{"compound": "alpha-Al2O3", "space_group": "R-3c", "system": "vanadium (V, which isn't a vacancy) on Al's site, charge -1, spin 3/2, about C3 symmetry, nucleus: O with 3 Al at 1.80 to 1.92 Å and 1 V at 2.03 Å, 2.03 Å from the atom with the most spin, mean of 3 alike", "method": "HSE", "isotropic ¹⁷O hyperfine constant A_iso [MHz]": 1.90, "A_dip(¹⁷O) (A∥ = A_iso + 2A_dip) [MHz]": 0.84, "quadrupolar coupling constant χ of oxygen-17 [MHz]": 2.15, "quadrupole asymmetry parameter": 0.75, "site spin magnetisation (Voronoi-cell integration) [electrons]": 0.055, "net s-electron spin within the atom's projector augmented-wave sphere [electrons]": -0.001}
{"compound": "amorphous In-Ga-Zn-O (In:Ga:Zn = 1:4:1)", "system": "Ga atom (bonded to 4 O; 3.38 Å from the defect) at an O vacancy holding two H (charge 0; as two H on metals; the missing O was bonded to 1 In, 1 Ga and 1 Zn; nearest metals Zn at 2.1 Å, Ga at 2.2 Å, In at 2.6 Å, Ga at 2.8 Å and Zn at 3.1 Å)", "method": "r²SCAN", "remark": "not checked against measurements; a learned potential made the glass; with the core hole its sign may differ", "Ga 1s BE shift (initial state only) vs. mean Ga BE of the defect-free film [eV]": 0.47, "initial-state chemical shift of the Ga 1s XPS binding energy from the same atom's defect-free value [eV]": 0.07}
{"compound": "nitrogen-containing SiO2 on the ±(0001) surfaces of 4H-SiC", "system": "C atom (bonded to 1 F at 1.43 Å and 3 Si at 1.90 to 1.96 Å; bonded to the added F; 0.9 Å into the 4H-SiC from the interface at the C face (000-1) of 4H-SiC) at a C dangling bond (backed by three Si) with added F (charge 0; 0.2 Å into the 4H-SiC from the interface at the C face (000-1) of 4H-SiC) in a stack", "method": "HSE", "remark": "one small model of the interface", "q_C (IAO, ground state) [e]": -0.49}
{"compound": "single adatom of Co at a step of type A (square microfacet) on Pd(111)", "method": "transition-state theory on RPBE with PBEsol's prefactor", "remark": "the same calculation in r2SCAN+rVV10 missed its lab check on barriers; the adatom is metastable, as it's lower once it enters or rearranges the surface; the slab's magnetism may be an artefact; the prefactor is assumed, and may be tenfold off; only a scale, as the barrier is under 3 kT", "frequency per pathway of exchange descent at the step edge at 250 °C [s⁻¹]": 2.8e+11, "frequency per pathway of exchange descent at the step edge at 400 °C [s⁻¹]": 4.7e+11}
{"compound": "Si(110) surface with each topmost Si atom bonded to one H atom", "system": "etch step H2O2(g) → H2O (near the surface, with no covalent bond to it) + O (on the site's own Si and its neighbour H), with the surface's Si-H parted (the first reaction of H2O2 near the Si-Si back bond of (*Si)(*SiH)2SiH), 1.25 nm² surface cell", "method": "rev-vdW-DF2//r²SCAN+rVV10", "remark": "r2SCAN+rVV10 missed its lab check on barriers; another bond may react more easily", "energy barrier from the adsorbed reactants to the transition state [eV]": 0.63, "saddle-point energy relative to the separated-reactant asymptote [eV]": 0.43, "reverse activation barrier [eV]": 4.67, "overall activation barrier ΔE‡ (largest uphill difference between any state and a subsequent one) [eV]": 0.63}
{"compound": "the gas-phase abstraction Ir(Me-amd)(CO)2 + OH → Ir(CH3NC(CH3)NCH2)(CO)2 + H2O", "system": "Me-amd: N,N'-dimethylacetamidinate", "method": "r²SCAN-D4//ωB97X-D3(BJ)", "remark": "the same calculation in ωB97M-V missed its lab check on transition metals' reaction enthalpies", "enthalpy of reaction at 298 K [kJ/mol]": -131.6}
{"compound": "initially bare 4H-SiC(11-20) slab + 18.6 H nm⁻²", "system": "removal of one surface atom as CH4(g), 1.07 nm² surface cell", "method": "rev-vdW-DF2//r²SCAN+rVV10", "remark": "not checked against measurements; a rebuilt layer, which a real surface needn't reach; an upper bound", "E_rem, lowest value among the sites found, any ligands sourced from the surface [eV]": 3.15}
{"compound": "periclase (MgO)", "system": "substitutional N on the O site neighboring substitutional Ti on the Mg site, most favourable atomic arrangement for each defect charge", "method": "r²SCAN", "remark": "the supercell may bias an open shell's anisotropy; not checked against measurements", "lowest (most negative or least positive) strain derivative of the formation energy among defect orientations, (001) biaxial tension, charge state -1, Fermi level at the valence band maximum [meV/%]": -130, "(dE_f/dε_∥)_max over orientations, (001) biaxial strain, tension positive, q = -1, E_F = E_VBM [meV/%]": -93, "minimum ∂E_form/∂ε over orientations, uniaxial tension along [110] with lateral relaxation, charge state -1, Fermi level at E_v [meV/%]": -62, "strain coefficient of the formation energy (tension positive) for uniaxial loading along [110] with free lateral relaxation, most positive over orientations, charge -1, Fermi level at E_V [meV/%]": -44}
{"compound": "amorphous InGaZnO4 with 6.9 OH per nm²", "system": "F atom (in F4Mo; bonded to Mo, and to Ga of the surface) of the adsorbed product of the step O-H* + O-MoF5* → (O)2MoF4* + HF (earlier: MoF6 binds at O-H and loses F as HF), coverage 0.86 per nm²", "method": "HSE06 ΔSCF on r²SCAN+rVV10 geometries", "remark": "not checked against measurements; one small patch, and a learned potential made the glass; the surface is metastable, as it has a lower form; the product may have lower forms", "F 1s XPS chemical shift referenced to the F atom bonded to Mo in the free MoF6 molecule [eV]": -2.80}
{"compound": "bixbyite-structured In2O3 (111) surface without adsorbates", "system": "etch step *InF2 + HF(g) → *InF2-F + H (on 1 O), where F is shared with In and In (HF splitting its H-F bond; once the site has reacted with 2 HF), 1.78 nm² surface cell", "method": "RPBE//r²SCAN+rVV10", "remark": "not checked against measurements; a lower path may exist", "energy barrier from the adsorbed reactants to the transition state [eV]": 1.57, "saddle-point energy relative to the separated-reactant asymptote [eV]": 0.92, "reverse activation barrier [eV]": 0.46}
{"compound": "V_O–2H complex near the a-HfO2/a-SiO2 interface in model 2", "system": "1.0 Å into the a-HfO2 from interface 1", "method": "HISS", "remark": "one site in one model; a metastable level in HSE06; the passivant doesn't stay bonded at the defect; a nearby site is lower; a lower state of another sort isn't counted; the same calculation in HSE06 missed its lab check", "(+4/+3) charge transition level above the a-HfO2 VBM [eV]": 4.67}
{"compound": "N2(ads) on Cl-precovered Mo(110) with an Cl areal density of 8.9 × 10^14 cm⁻²", "system": "surface cell area 1.12 nm²", "method": "rev-vdW-DF2", "length of the N–N bond in the adsorbed state [Å]": 1.10}
{"compound": "CH3C(O)OOH + SiF3(SiH2CH3) → CH3COOH + SiF3(OSiH2CH3) (in water)", "system": "1 M in pure H2O, no dissociation, no explicit solvent waters", "method": "r²SCAN-D4/SMD//B3LYP-D4", "remark": "checked against only a few measurements", "reaction Gibbs energy Δ_rG at 25 °C [kJ/mol]": -532.9}
{"compound": "interstitial H in amorphous In-Sb oxide (In:Sb = 5:1)", "system": "mean over sites", "method": "DD-PBE0", "remark": "a learned potential made the glass; leaves out levels buried in the valence band, so may be too shallow", "filled Kohn-Sham level of H relative to the conduction band minimum, charge -1 [eV]": -2.34}
{"compound": "reaction Ir(hfac)(CO)2* → Ir(CF3C(O)CC(CF3)O)(CO)2* + H* on Ir(111) precovered with 1.2 hfac per nm²", "system": "1.61 nm² cell, hfac: hexafluoroacetylacetonate", "method": "harmonic transition-state theory on rev-vdW-DF2", "remark": "this method missed its lab check on clean surfaces' barriers; may be too fast, as any rise to the separated fragments isn't counted", "log10(k_f/s⁻¹) at 200 °C": 5.8, "log10(k_f/s⁻¹) at 300 °C": 7.0, "log10(k_f/s⁻¹) at 400 °C": 7.9, "log10(s_r) at 300 °C, with s_r the reactive sticking coefficient without blocking by the layer": 0.0}
{"compound": "CH3C(O)2CHC(CH)O* + O* → CH3C(O)2CHC(C)O* + OH* on Rh(100)", "method": "r²SCAN+rVV10//rev-vdW-DF2", "remark": "not checked against measurements", "reaction energy E_rxn, non-interacting separate adsorbates [eV]": -0.08}
{"compound": "amorphous In-Ga-Zn oxide (In:Ga:Zn = 1:1:2)", "system": "O atom (bonded to 1 Ga and 2 Zn; 2.87 Å from the defect) at an O vacancy (charge +2; the missing O was bonded to 1 Ga and 3 Zn; nearest metals Zn at 1.7 Å, Zn at 2.4 Å, Ga at 2.4 Å, Zn at 3.0 Å and Ga at 3.3 Å)", "method": "LAK on r²SCAN geometries", "remark": "such values missed their lab check; a learned potential made the glass; includes a lasting rearrangement of the glass", "oxygen-17 quadrupolar coupling C_Q [MHz]": 4.09}
{"compound": "wet-chemical scission of the aluminum silicate model compound SiF3–OAl(OH)2(H2O) at its Si–O linkage by F⁻ in aqueous medium", "system": "plus 3 explicit H2O, etchant conc. 1 M, proceeding associatively", "method": "ωB97M-V/SMD//B3LYP-D4", "remark": "this method missed its lab check; includes the metal's uptake of water; the metal may hold too few waters; forms with a further bridge, which can be much lower, were left out", "electronic complexation energy (reactant complex minus separated reactants) [kJ/mol]": -83.1, "electronic energy of the first saddle point (Si–F bond formation) measured from the separated reactants [kJ/mol]": -82.3, "electronic energy of the first intermediate (adduct) relative to the separated reactants [kJ/mol]": -117.6, "relative electronic energy of TS2 (H transfer, separated reactants as zero) [kJ/mol]": -90.8, "INT2 (adduct) electronic energy relative to infinitely separated reactants [kJ/mol]": -104.5, "electronic energy of TS3 (Si–O bond formation) relative to separated reactants [kJ/mol]": -88.8}
{"compound": "a-GaZnO (Ga:Zn = 1:2)", "system": "O atom (bonded to 2 Ga and 2 Zn; 3.10 Å from the defect) at interstitial H (charge -1; as H on metal; nearest metals Zn at 1.6 Å, Zn at 2.0 Å, Zn at 2.4 Å, Ga at 2.5 Å and Ga at 2.9 Å)", "method": "r²SCAN", "remark": "such values missed their lab check; a learned potential made the glass; usually not the lowest form at this charge; includes a lasting rearrangement of the glass", "oxygen-17 quadrupolar coupling C_Q [MHz]": -3.09, "η (EFG)": 0.86}
{"compound": "the reaction Ni(Me-amd)2* → Ni(CH3NC(CH3)NCH2)(Me-amd)* + H* on Al/Ni-terminated NiAl(110) precovered with 12.2 Al per nm²", "system": "1.64 nm² cell, Me-amd: N,N'-dimethylacetamidinate", "method": "optB88-vdW//rev-vdW-DF2", "remark": "the same calculation in rev-vdW-DF2 missed its lab check on clean surfaces' barriers; the surface itself rearranges; the clean surface was searched harder than the layer; it binds differently on the clean surface", "transition-state energy relative to that on the clean surface, both referenced to the gas phase [eV]": -0.97}
{"compound": "N on Si's site near the interface of pseudomorphic Si0.75Ge0.25 on Si(001)", "system": "Δz = 7.2 Å into Si from interface 1, site with coordination 4 (all Si)", "method": "HSE", "remark": "one site in one model; this method missed its lab check", "thermodynamic transition level ε(0/-1) relative to the Si valence band maximum [eV]": 0.89, "trap level depth E_c − E_t for the 0/-1 transition, relative to E_c of silicon [eV]": 0.23}
{"compound": "β-Si3N4", "system": "substitutional C on the Si site, net magnetization 0 μB (q = 0), 1 μB (q = -1)", "method": "HSE", "remark": "one charge is never the lowest (negative U)", "mass-weighted atomic displacement between the relaxed 0 and -1 charge states [amu^½ Å]": 3.26, "maximum atomic displacement between charge states 0 and -1 [Å]": 0.49}
{"compound": "amorphous In-Ga-Zn-O (In:Ga:Zn = 5:1:6)", "system": "O atom (bonded to 3 In and 1 Zn; 3.08 Å from the defect) at an O vacancy with one H 3.3 Å away (charge -1; as H on metal; the missing O was bonded to 2 In and 2 Zn; the metals nearest to the vacant site are In at 1.6 Å, Zn at 1.8 Å, Zn at 2.0 Å, Zn at 2.3 Å and Zn at 3.6 Å)", "method": "r²SCAN", "remark": "not checked against measurements; a learned potential made the glass; it may ionize in a larger cell; metals trap two of the electrons, and in HSE06 such forms are almost never as stable as charge +1; without the cell's charged background, about 0.2 eV higher per unit of positive charge; with the core hole its sign may differ", "O 1s BE shift (initial state only) vs. mean O BE of the defect-free film [eV]": -0.36, "initial-state chemical shift of the O 1s XPS binding energy from the same atom's defect-free value [eV]": 0.09}
{"compound": "indium aluminum arsenide (InAl3As4)", "space_group": "#215", "system": "substitutional Si on the As site, ordered phase of the alloy", "method": "DD-RSH-CAM", "remark": "not converged with the cell's size; this method missed its lab check", "acceptor level (0/-) above E_v [eV]": 0.40, "acceptor level (0/-) below E_c [eV]": 1.86}